Computed values

We ran rVV10 on cubic Kr (space group Fm-3m, #225) (under an applied pressure of 2 GPa) and found that its median of the energy distribution of optical transitions is 12.04 eV.
When monoclinic C2H3CuClN (space group P2_1/m, #11) (same cell size and shape as C2H3AuClN) is calculated with r²SCAN+D3(BJ), the median of the energy distribution of optical transitions is 8.442 eV.
We ran DFT (PBEsol) on Ca3Sn2GeF18 (space group R32) (on the lattice of Sr3Sn2GeF18) and found that its median of the energy distribution of optical transitions is 12.32 eV.
When tetragonal AlKSe2 (space group I4/mcm, #140) ((001) in-plane biaxial strain of +2.4%) is calculated with HSE06+BSE, the median of the energy distribution of optical transitions is 5.846 eV.
We ran rev-vdW-DF2 on orthorhombic NbAlF8 (space group Amm2, #38) and found that its median of the energy distribution of optical transitions is 10.44 eV.
When Sr2HfPtO6 (space group Fm-3m) (at 10 GPa) is calculated with DFT (PBEsol), the median of the energy distribution of optical transitions is 7.442 eV.
We ran r2SCAN meta-GGA on orthorhombic HfK2HF5 (space group Amm2, #38) (under an applied pressure of 8 GPa) and found that its median of the energy distribution of optical transitions is 12.99 eV.
We ran DFT (PBEsol) on chalcopyrite AlAgSe2 (ε = +1% along [001], all other strain components zero) and found that its median of the energy distribution of optical transitions is 4.870 eV, its ΔE vs. the undeformed cell is 0.511 meV atom⁻¹ and its tension-positive uniaxial stress is 0.720 GPa.
When hexagonal N (space group P6_3/mmc, #194) (under an applied pressure of 1 GPa) is calculated with r²SCAN+D3(BJ), the median of the energy distribution of optical transitions is 11.81 eV.
We ran rSCAN on orthorhombic PbCsBr3 and found that its median of the energy distribution of optical transitions is 6.351 eV.
We ran r2SCAN meta-GGA on orthorhombic Al2GaInAg4S8 (space group Amm2, #38) and found that its median of the energy distribution of optical transitions is 6.400 eV.
We ran r²SCAN+rVV10 on tetragonal MoCu2Se4 (space group I-42m, #121) and found that its median of the energy distribution of optical transitions is 3.436 eV.
When rhombohedral Li4BaSb2 (space group R-3m, #166) (sheared by +4.5% between the [0001] and [11-20] axes) is calculated with r2SCAN meta-GGA, the median of the energy distribution of optical transitions is 3.701 eV, the ΔE vs. the undeformed cell is 2.966 meV atom⁻¹ and the τ is 0.868 GPa.
We ran r²SCAN+rVV10 on PdTeO3 (space group P21/m) (+2% biaxial strain in the (001) plane) and found that its median of the energy distribution of optical transitions is 5.358 eV, its ΔE vs. the undeformed cell is 1.320 meV atom⁻¹ and its mean in-plane stress (negative in compression) is 0.859 GPa.
We ran r2SCAN meta-GGA on triclinic WV2O8 (space group P1, #1) and found that its median of the energy distribution of optical transitions is 5.296 eV.
We ran DFT (PBEsol) on monoclinic Cd5Zn3Se4Te4 (space group Cm, #8) and found that its median of the energy distribution of optical transitions is 4.196 eV.
When rhombohedral SbAlO3 (space group R3m, #160) is calculated with Hartree-Fock, the median of the energy distribution of optical transitions is 15.89 eV.
We ran DFT (PBEsol) on tetragonal WNb2HfO10 (space group P4, #75) (under an applied pressure of 10 GPa) and found that its median of the energy distribution of optical transitions is 6.596 eV.
We ran HSE06+BSE on hexagonal WO3 (space group P6_322, #182) (same cell size and shape as TeO3) and found that its median of the energy distribution of optical transitions is 4.591 eV.
When monoclinic BaSeF6 (space group C2, #5) is calculated with HSE06+BSE, the median of the energy distribution of optical transitions is 9.444 eV.
When orthorhombic ZrMgO3 (space group Amm2, #38) is calculated with TASK, the median of the energy distribution of optical transitions is 9.953 eV.
We ran AK13 on trigonal BeNa2GeAs2 (space group P3m1, #156) and found that its median of the energy distribution of optical transitions is 4.739 eV.
We ran TASK on O3-ScNaO2 (space group R-3m, #166) (sheared by +6.75% between the [0001] and [1-100] axes) and found that its median of the energy distribution of optical transitions is 9.533 eV.
We ran r2SCAN meta-GGA on monoclinic Zn4SiGeO8 (space group C2/m, #12) and found that its median of the energy distribution of optical transitions is 10.94 eV.
We ran HSE06+BSE on tetragonal BiSrCs (space group P4/nmm, #129) (under an applied pressure of 1 GPa) and found that its median of the energy distribution of optical transitions is 3.092 eV.
When orthorhombic HgAu2SiSe4 (space group Pmn2_1, #31) is calculated with EV93, the median of the energy distribution of optical transitions is 4.170 eV.
When tetragonal SnMg2SiN4 (space group I-42m, #121) (ε = +1% along [001], all other strain components zero) is calculated with DFT (PBEsol), the median of the energy distribution of optical transitions is 6.697 eV, the ΔE vs. the undeformed cell is 0.817 meV atom⁻¹ and the tension-positive uniaxial stress is 2.348 GPa.
When Ruddlesden-Popper Ba2ZrO4 (space group I4/mmm) (+3% uniaxial strain along [001], other dimensions held) is calculated with OFR2, the median of the energy distribution of optical transitions is 7.939 eV, the ΔE vs. the undeformed cell is 8.089 meV atom⁻¹ and the tension-positive uniaxial stress is 5.214 GPa.
When rhombohedral SbN3 (space group R3, #146) is calculated with r2SCAN meta-GGA, the median of the energy distribution of optical transitions is 3.877 eV.
We ran r²SCAN0 on orthorhombic Zn3BeTeS3 (space group Imm2, #44) (ordered Cm structure with 42% unlike-atom pairs) and found that its median of the energy distribution of optical transitions is 7.854 eV.
When tetragonal Cd5S4Se (space group I4/m, #87) is calculated with TM, the median of the energy distribution of optical transitions is 4.529 eV.
When monoclinic Al4CaBaO8 (space group Pm, #6) ((100) in-plane biaxial strain of -0.75%) is calculated with r2SCAN meta-GGA, the median of the energy distribution of optical transitions is 12.44 eV, the ΔE vs. the undeformed cell is 1.281 meV atom⁻¹ and the mean in-plane stress (negative in compression) is -2.142 GPa.